Computed values

formula & space group & functional & extinction ratio of the wire-grid polarizer at 365 nm [dB] & optical transmittance of the wire grid at a wavelength of 365 nm [%] \\
\hline
RuMgO4 & P2/c, monoclinic & Meep, on r2SCAN with the gap of HSE06 & 15.1 & 71 \\